Calculated properties

At the DFT-PBEsol level, O impurity diffusion in bulk bcc-W (remark: the same calculation in r2SCAN missed its lab check) shows an activation energy including any defect formation of 0.20 eV.
At the rev-vdW-DF2 level, the band of the bend of OH bonded to Hf and Si (mixed with the bend of OH bonded to Si; one mode per cell) at the reacting site after the step Hf-O-H* + AlMe3 → Hf-O-AlMe2* + CH4 (earlier: HfCl4 binds at O-H and loses Cl as HCl, then H2O replaces the grafted group's Cl with OH, releasing HCl (three times)) on α-cristobalite SiO2(101) with a single-silanol density of 4.9 nm⁻² (simulation cell of 1.6 nm²) (remark: not checked against measurements; the product may have lower forms) shows an infrared intensity (per cell, field normal to the surface) of 140 km/mol.
At the harmonic transition-state theory on r2SCAN+rVV10//rev-vdW-DF2 level, Mo((CH3)3CN)2Cl2* -> Mo(CH3C(CH2)(CH3)N)((CH3)3CN)Cl2* + H* on Mo(110) with 6.8×10¹⁴ Cl cm⁻² preadsorbed (A = 1.75 nm²) (remark: the same calculation in rev-vdW-DF2 missed its lab check on clean surfaces' barriers; a ligand has nearly left the adsorbed molecule; may be too fast, as any rise to the separated fragments isn't counted) shows a log10 of the forward rate constant in s⁻¹ (200 °C) of 4.7, a log10 of the forward rate constant in s⁻¹ (300 °C) of 6.0 and a log10 of the forward rate constant in s⁻¹ (400 °C) of 7.0.
At the r2SCAN+rVV10 level, GaEt3 on bare Pd(111) (intact molecule, surface coverage 0.95 nm^-2) (remark: at best metastable, as a reacted form is lower in r2SCAN+rVV10) shows a net Bader charge on the adsorbate of -0.03 e and a work function change on adsorption of -0.52 eV.
According to binary-encounter-Bethe (BEB) theory on G0W0 levels//ωB97X-D3(BJ), gaseous SnH2(vinyl) (name: dihydrido(vinyl)tin) (remark: not checked against measurements) has an electron energy at the peak of the ionization cross section of 60 eV.
At the r2SCAN molecular dynamics level, the recoil ejection of F from the surface of bare p(2×2) buckled-dimer (100) surface of germanium modified by adding 0.8 HF per square nanometer (F recoil perpendicular to and away from the surface, outermost site, 1 F–Ge surface bond, cell area 1.28 nm², 0 K) (remark: not checked against measurements) shows an outward kinetic energy left to the F once it has escaped (estimated after a recoil of 5.239 eV) of 0.13 eV and an outward kinetic energy left to the F once it has escaped (estimated after a recoil of 7.122 eV) of 2.12 eV.
At the DFT-HSE06 level, Sc on Hf's site next to Sc on Hf's site in HfZrO4 (Pc) (an ordered alloy, in its lowest form at each charge) (remark: the pair may not be bound; not checked against measurements) shows a relaxation volume (charge -2, Fermi level at the valence band top) of 2.1 Å³, a relaxation volume (charge -2, Fermi level at the conduction band bottom) of -1.4 Å³, a slope of the formation energy with tensile biaxial strain in the (001) plane (charge -2, Fermi level at the valence band top) of -14 meV/% and a slope of the formation energy with tensile strain under uniaxial stress along [100] (charge -2, Fermi level at the valence band top) of 41 meV/%.
At the HSE06 ΔSCF on r2SCAN+rVV10 geometries level, an N atom (bonded to 2 C and Sn, and to Ga of the surface) of intact adsorbed Sn(NMe2)4 on clean GaAs(110) slab (0.74 nm⁻² coverage) (remark: its lab check passed, but had no case like this; partly dissociated, with a bond stretched by over 18%) shows a core-level N 1s binding energy (from the vacuum level of the adsorbate-free surface, calibrated to one measured line) of 403.78 eV.